Computed values

| formula | space group | method | remark | formation energy per atom [eV atom⁻¹] | experiment |
|---|---|---|---|---|---|
| TaNbMoP3 | P3m1 | PET-OMat-S (machine-learned potential) | - | -0.85 | - |
| CaNi2P2 | I4/mmm | DFT-r2SCAN | - | -0.93 | - |
| HfTa2C3 | I4/mmm | DFT (LDA) | - | -0.85 | - |
| B2NP | P3m1 | DFT-r2SCAN | doubtful: it includes the strain energy of another functional's geometry | -0.32 | - |
| Pt2GeSi | P4mm | DFT-PBE | doubtful: it includes the strain energy of another functional's geometry | -0.46 | - |
| Hf2TiC2N | P-3m1 | SevenNet-l3i5 (machine-learned potential) | - | -1.29 | - |
| CdZn2S3 | P3m1 | AM05 | - | -0.62 | - |
| PtRh | R-3m | DFT-PBEsol | - | 0.00 | - |
| CuRu3Al2 | P-3m1 | DFT-PBEsol | - | -0.26 | - |
| TiWGe | R3m | DFT-PBE | - | 0.16 | - |
| HfTaN2 | P-6m2 | DFT-PBE | - | -1.33 | - |
| SiC | P3m1 | PET-OMAD-S (machine-learned potential) | - | -0.27 | SiC (β, F-43m): formation enthalpy = -65.27 kJ/mol (298.15 K) |
| Zr3Sc | Pm-3m | DFT-r2SCAN | - | 0.04 | - |
| half-Heusler TiCoSb | F-43m | DFT-PBEsol | - | -0.72 | - |
| AlB2N2P | I-4m2 | MACE-MPA-0 (machine-learned potential) | - | -0.62 | - |
| NbSiC2 | P3m1 | DFT-PBE | doubtful: it includes the strain energy of another functional's geometry | 0.12 | - |